DFT results

Compound & Space group & Case & Functional & Calculated band gap [eV] \\
\hline
Ta$_{2}$TiNb$_{12}$ & I4/m & -0.75% axial strain in the [001] direction & r2SCAN+D3(BJ) & 0.00 \\